DFT results

AM05 run on Pb2SSe in R-3m finished: heat of formation = -0.59 eV/atom
PET-OMAD-S (machine-learned potential) run on CsBaBr3 in R-3c, keeping the CsPbBr3 lattice finished: highest phonon frequency at q = 0 for the cell used in the calculation = 179.9 cm-1
r2SCAN+rVV10 run on ZrSe3 in P21/m, +2% uniaxial strain along [010], other dimensions held finished: calculated direct gap E_g,dir = 1.087 eV
DFT-PBEsol run on CsSrH2F in P4/mmm, (001) biaxial strain, ε = +1% finished: total energy per atom referenced to zero strain = 0.454 meV/atom, half-trace of the in-plane stress tensor (compression negative) = 0.498 GPa